Computed values

With PBEsol, we obtain for Ca2Pb4Te2Se3S in Pmmm (remark: doubtful) a hole mass (harmonic mean over directions) of 0.147 m_e.
With PBEsol, we obtain for monoclinic Na$_{5}$H$_{4}$F in No. 12 a hole mass (harmonic mean over directions) of 1.607 m_e, a shear modulus (Hill average) of 21.87 GPa, a Young's modulus (Hill average) of 51.91 GPa, a Poisson's ratio (Hill average) of 0.187 and a longitudinal speed of sound in a polycrystal of 5.767 km/s.
With r2SCAN, we obtain for tetragonal K$_{3}$Rb$_{2}$AuO$_{2}$Te in No. 115 (remark: doubtful) a hole mass (harmonic mean over directions) of 2.091 m_e.
Calculations on rhombohedral ordered BaS$_{0.25}$Se$_{0.75}$ in No. 166 with r2SCAN+D4 yield a hole mass (harmonic mean over directions) of 0.564 m_e.
With r2SCAN, we obtain for triclinic Pb$_{2}$AuI$_{7}$ in No. 2 (remark: doubtful) a hole mass (harmonic mean over directions) of 1.745 m_e.
With HSE12, we obtain for chalcopyrite CdSiAs2 in I-42d a hole mass (harmonic mean over directions) of 0.197 m_e.
Calculations on monoclinic ordered Rb$_{2}$Te$_{0.5}$S$_{0.5}$Se$_{2}$ in No. 8 with PBEsol yield a hole mass (harmonic mean over directions) of 1.431 m_e, a shear modulus (Hill average) of 9.23 GPa, a Young's modulus (Hill average) of 23.27 GPa, a highest zone-centre vibration of the computed cell of 321.2 cm⁻¹, an energy of mixing from Rb2TeSe2 and Rb2SSe2 in the Cmc21 structure of 4.346 meV/atom and a Poisson's ratio (Hill average) of 0.260.
With HISS, we obtain for monoclinic SrYCuS$_{3}$ in No. 11 (remark: doubtful) a hole mass (harmonic mean over directions) of 0.953 m_e.
Calculations on rhombohedral ordered CdAl$_{1.5}$In$_{0.5}$O$_{4}$ in No. 166 with r2SCAN yield a hole mass (harmonic mean over directions) of 1.763 m_e, a shear modulus (Hill average) of 69.25 GPa, a Young's modulus (Hill average) of 183.7 GPa, an energy of mixing from CdIn2O4 and CdAl2O4 in the Fd-3m structure of 19.00 meV/atom, a Poisson's ratio (Hill average) of 0.326 and a longitudinal speed of sound in a polycrystal of 6.804 km/s.
With mBJ, we obtain for CsK3V4N8 in P-4m2 (remark: doubtful) a hole mass (harmonic mean over directions) of 0.369 m_e.
With r2SCAN, we obtain for monoclinic ordered Li$_{2}$PbSn$_{0.5}$Ge$_{0.5}$S$_{2}$Se$_{2}$ in No. 3 a hole mass (harmonic mean over directions) of 0.677 m_e.
With r2SCAN, we obtain for tetragonal CsO$_{4}$Br in No. 141 (remark: doubtful) a hole mass (harmonic mean over directions) of 4.487 m_e.